First-principles data

| crystal | space group | theory | density-of-states mass of the electrons [mₑ] | density-of-states mass of the holes [mₑ] | electrons' least distance to the next band, among the states near their edge [eV] | electron mass in the lightest direction [mₑ] | electron mass in the heaviest direction [mₑ] | distance from the electrons' edge to the other spin's [eV] |
|---|---|---|---|---|---|---|---|---|
| InGa3O6 | Cm | r2SCAN | 0.25 | 7.49 | 3.64 | 0.25 | 0.25 | 0.00 |
| BiTaO₄ | P1̄, no. 2 | r²SCAN+rVV10 | 3.37 | 2.25 | 0.02 | 0.58 | 5.35 | 0.00 |